Formula	Symmetry	System	Functional	Result
rhombohedral MgScSe2	No. 166	-	r2SCAN	lowest q = 0 optical phonon frequency ν_opt (minus sign if imaginary) 132.8 cm⁻¹; basal-plane ρe-ph at 300 K 41.75 μΩ cm; c-axis electron-phonon resistivity at 300 K 68.92 μΩ cm; electron-phonon mass enhancement parameter λ 0.409; electron mean free path λ (300 K) 3.841 nm
tetragonal ScCuO2	No. 113	-	GAM	lowest q = 0 optical phonon frequency ν_opt (minus sign if imaginary) -95.92 cm⁻¹
orthorhombic InB4N5	No. 44	at 3 GPa	r2SCAN	lowest q = 0 optical phonon frequency ν_opt (minus sign if imaginary) 161.5 cm⁻¹; isotropic average of the lattice thermal conductivity tensor at 300 K 63.33 W/(m K); average κL at 300 K (isotopically pure) 67.03 W/(m K)
rhombohedral Hg7Se2Te5	No. 160	-	PET-MAD-S 1.6 (machine-learned potential)	lowest q = 0 optical phonon frequency ν_opt (minus sign if imaginary) 10.03 cm⁻¹
cubic PtPdAgSb	No. 216	-	SevenNet-0 (machine-learned potential)	lowest q = 0 optical phonon frequency ν_opt (minus sign if imaginary) 65.52 cm⁻¹
tetragonal CdZnGeSe4	No. 82	+2.4% uniaxial strain along [100]	r2SCAN	lowest q = 0 optical phonon frequency ν_opt (minus sign if imaginary) 63.54 cm⁻¹
MgTa2O6	P42/mnm	+0.8% uniaxial strain along [110]	PBEsol	lowest q = 0 optical phonon frequency ν_opt (minus sign if imaginary) 20.33 cm⁻¹
MoPt2-type VPt2	-	-	PET-OMat-S (machine-learned potential)	lowest q = 0 optical phonon frequency ν_opt (minus sign if imaginary) 99.18 cm⁻¹
GeInSbSe	P3m1	-	BEEF-vdW	lowest q = 0 optical phonon frequency ν_opt (minus sign if imaginary) 38.26 cm⁻¹
rhombohedral MgAl2S4	No. 166	-	MACE-MPA-0+D3(BJ) (machine-learned potential)	lowest q = 0 optical phonon frequency ν_opt (minus sign if imaginary) 54.61 cm⁻¹
Sn3S2Se4	P3m1	-1% uniaxial strain along [0001]	HSE06+D3(BJ)	lowest q = 0 optical phonon frequency ν_opt (minus sign if imaginary) 26.18 cm⁻¹
triclinic AlSeH	No. 1	-	r²SCAN+D3(BJ)	lowest q = 0 optical phonon frequency ν_opt (minus sign if imaginary) 29.99 cm⁻¹
CsRb2Br3	P-3m1	-	r2SCAN	lowest q = 0 optical phonon frequency ν_opt (minus sign if imaginary) 42.87 cm⁻¹
CuTiSn	P63mc	-	HSE06	lowest q = 0 optical phonon frequency ν_opt (minus sign if imaginary) 64.62 cm⁻¹
cubic CoNi7	No. 225	-	PET-OMat-S (machine-learned potential)	lowest q = 0 optical phonon frequency ν_opt (minus sign if imaginary) 141.0 cm⁻¹
monoclinic Ba2Bi2O2Se3	No. 12	-	PBEsol	lowest q = 0 optical phonon frequency ν_opt (minus sign if imaginary) 52.14 cm⁻¹; average ε∞ 9.373; mean long-wavelength refractive index 3.062